[r2SCAN] Sn4Cu3 in #12, (100)-oriented surface, slab: large: adsorption energy of H by r2SCAN = 0.48 eV, adsorption energy of CO by r2SCAN = -0.04 eV, adsorption energy of H less that of CO by r2SCAN = 0.52 eV
[r2SCAN] Ga7Co8Y9 in #6: volume = 18.8 Å³/atom